First-principles data

Compound  Symmetry  System  Method  Result  experimental value
Cr₂NiIn  C2/m  -  r2SCAN  enthalpy of formation -0.1 eV per atom  -
CuNiHfO₄  P2/c  -  r2SCAN+U  magnetic moment per atom 0.0 μ_B/atom  -
AlVBO₄  Pnma  -  r2SCAN+U  calculated electronic band gap 3.4 eV  -
Cu₂NiV₂O₈  C2/m  -  r2SCAN+U  enthalpy of formation -1.7 eV per atom  -
MgHf2Ta2C2  P-3m1  -  r2SCAN  enthalpy of formation -0.6 eV per atom  -
YMnAl₄  F4̄3m  -  r2SCAN  rigidity modulus 28 GPa; Young's modulus of elasticity 75 GPa  -
BiOsTcO₆  P3̄1c  -  r2SCAN  rigidity modulus 54 GPa; Young's modulus of elasticity 144 GPa  -
ScGaSb₂  P6̄m2  -  r2SCAN+rVV10  enthalpy of formation -0.4 eV per atom  -
CoGe  Pnma  -  r2SCAN  ρ_calc 8.37 g/cc; cohesive energy E_c 4.41 eV per atom  CoGe (Ni3Sn4 type, C2/m): density 8.24 g/cm³ (pycnometric)
Cu₃ScO₆  C2/c  -  r2SCAN  magnetic moment per atom 0.0 μ_B/atom  -
Ta2TcO7  I-4m2  u: 3.0, double counting: following, bands: r2scan, kelvin: 600  r2SCAN+DMFT at 600 K with U = 3 eV, paramagnetic  largest persistent on-site moment along one axis in the paramagnetic DMFT solution 2.55 Bohr magnetons; largest DMFT instantaneous on-site magnetic moment (z component) 2.80 Bohr magnetons  -
Ir₄As₃  Pnma  -  r2SCAN  enthalpy of formation -0.1 eV per atom  -
Sn₂(PO₄)Cl  Ama2  -  r2SCAN+rVV10  compression modulus 39 GPa  -
Fe4W2O9  Cc  -  r2SCAN+U  rigidity modulus 54 GPa; Young's modulus of elasticity 144 GPa  -
NaTiHg  Pbcm  -  r2SCAN  ρ_calc 6.69 g/cc; energy relative to competing phases 54 meV per atom; cohesive energy E_c 2.21 eV per atom; N(E_F) 0.60 per eV per atom  -
Be₂Sb₂O₇  P1̄  -  PBEsol  rigidity modulus 94 GPa; Young's modulus of elasticity 235 GPa  -